DFT results

formula; symmetry; system; theory; remark; change in unrelaxed cleavage energy per Fe atom with respect to the pristine crystal [eV]; maximum traction under rigid separation (estimated at the r2SCAN peak-traction opening) [GPa]; relative change in maximum cleavage stress with respect to the pristine crystal, estimated at the separation where the r²SCAN traction peaks [%]
Si; Fd-3m, no. 227; cleavage fracture along a (111) sheet of Fe_i defects, 1.95 Fe per nm² or 1 per 4 primitive cells of the plane, neutral cell, cut between atomic planes 2.36 Å apart; r2SCAN+rVV10 on r2SCAN geometries; not checked against measurements; -0.86; 20.2; -11.2